{"formula": "atomic carbon (one atom) on freestanding 1L 1H-MoS2 with one vacancy in the top S sublayer", "xc": "r2SCAN+rVV10", "remark": "r2SCAN+rVV10 missed the one such barrier measured; bonds of the sheet break open; new bonds form within the sheet", "ΔE from the free atom to the saddle point for through-sheet diffusion [eV]": -2.37}
{"formula": "B1 PbSe", "case": "lead-site platinum", "xc": "DD-RSH-CAM", "remark": "a further charge may be stable; this method missed its lab check", "only thermodynamically stable charge state [e]": 0.00}
{"formula": "added chlorine atom in amorphous Ru37Ta37N26", "case": "in one cell, at the most stable site, with nearby atoms Ru 2.40, Ta 2.47, Ru 2.55, Ta 2.76, Ta 2.86, Ta 3.07, Ta 3.13 Å away, without zero-point energy", "xc": "PBEsol on rescaled r2SCAN geometries", "remark": "not checked against measurements; a most stable site has a host atom moved to another place, and a lower one may have been missed; a learned potential made the glass", "solution energy E_sol at the lowest-energy site (per atom, referenced to Cl2 gas) [eV]": 0.35}
{"formula": "Si", "sg": "Fd-3m", "case": "interstitial Na at the Frank partial of interstitial type, Burgers vector 1/3⟨111⟩, line along ⟨110⟩, fault plane (111), core structure: 5/7 ring, with every atom fourfold, one defect per 15.4 Å of line", "xc": "r2SCAN", "remark": "this method missed its lab check", "binding energy to the dislocation in charge state +1 (positive = attractive) [eV]": 1.10}
{"formula": "wurtzite GaN", "sg": "P6_3mc", "case": "manganese-cadmium pair (Mn_Ga–Cd_Ga), charge -1, spin 2, about Cs symmetry, nucleus: Cd with 4 N at 2.17 to 2.22 Å, part of the defect, 3.1 Å from the atom with the most spin", "xc": "HSE06", "remark": "the isotropic part lacks core polarization", "smallest-magnitude principal value of the ¹¹¹Cd hyperfine tensor [MHz]": -13.6, "intermediate-magnitude principal value of the ¹¹¹Cd hyperfine tensor [MHz]": -14.3, "principal component of the ¹¹¹Cd A tensor largest in absolute value [MHz]": -15.0}
{"formula": "amorphous indium gallium zinc oxide with an atomic ratio of In:Ga:Zn = 3:2:1", "case": "O atom (bonded to 2 In and 1 Ga; 2.65 Å from the defect) at an O vacancy (charge +2; the missing O was bonded to 1 In, 2 Ga and 1 Zn; nearest metals In at 2.3 Å, Zn at 2.4 Å, Ga at 2.6 Å, Ga at 2.7 Å and Ga at 3.1 Å)", "xc": "r2SCAN", "remark": "such values missed their lab check; a learned potential made the glass", "C_Q(¹⁷O) [MHz]": 5.23, "asymmetry ηQ of the quadrupole coupling tensor": 0.41}
{"formula": "bimolecular surface step Co(tmeda)Cl2* + Al* → Co(tmeda)Cl* + AlCl* on Co(0001)", "case": "tmeda: tetramethylethylenediamine", "xc": "harmonic transition-state theory on optB88-vdW//rev-vdW-DF2", "remark": "the same calculation in rev-vdW-DF2 missed its lab check on barriers; a pose with a barely broken bond is lower; only an estimate, as no saddle converged", "log10 of the backward rate constant in site⁻¹ s⁻¹ at 300 °C and unit coverages": 7.7}
{"formula": "amorphous indium gallium zinc oxide with an atomic ratio of In:Ga:Zn = 4:1:1", "case": "O atom (bonded to 2 In and 1 Ga; 3.97 Å from the defect) at an O vacancy (charge +2; the missing O was bonded to 2 In and 1 Ga; nearest metals In at 2.0 Å, Ga at 2.1 Å, In at 2.7 Å, Zn at 3.1 Å and Ga at 3.1 Å)", "xc": "LAK on r2SCAN geometries", "remark": "such values missed their lab check; a learned potential made the glass", "C_Q(¹⁷O) [MHz]": 4.32}
{"formula": "aqueous reaction H2O + Si(OH)3(Si(OH)3) → SiH(OH)3 + Si(OH)4", "case": "1 mol dm⁻³ in pure water, undissociated forms, no explicit solvent", "xc": "LC-ωPBE-D3(BJ)/SMD//B3LYP-D4", "remark": "checked against only a few measurements", "Gibbs free energy of reaction at 25 °C [kJ/mol]": -128.9}
{"formula": "reaction Ru(chd)(CO)2* → Ru(CO)2* + chd* on Al/Ru-terminated RuAl(110)", "case": "chd: 1,3-cyclohexadiene", "xc": "rev-vdW-DF2", "remark": "DFT didn't follow the whole path", "Ru-C bond length in the transition state (breaking bond) [angstrom]": 2.20, "absolute value of the transition-state imaginary frequency, frozen slab [1/cm]": 59, "Bader charge on the adsorbate in the transition state (net) [e]": -1.22, "ZPE correction to the forward barrier [eV]": -0.10}
{"formula": "NiSi", "sg": "Pnma", "case": "O trapped at a vacancy of Si, O uptake from H2O with H2 evolution, at a site bordered by 1 Si and 3 Ni, counting the cost of creating the vacancy by moving one Si to its elemental phase", "xc": "PBEsol on rescaled r2SCAN geometries", "remark": "not checked against measurements", "energy of solution ΔE_sol (ZPE not included) [eV]": 3.71, "solution energy including r2SCAN zero-point energy [eV]": 3.49}
{"formula": "diamond-cubic Ge", "sg": "Fd-3m", "case": "In on Ge's site next to a vacancy of Ge, in its lowest form at each charge", "xc": "HSE06", "lowest principal elastic dipole moment at charge 0 (positive sign: defect expands the lattice) [eV]": -15.7, "median of the three elastic dipole tensor eigenvalues for the defect with charge 0 (positive when the crystal tends to expand) [eV]": -5.7, "highest principal component of the elastic dipole tensor, P_max (charge state 0, positive for expansion of the host) [eV]": -0.6}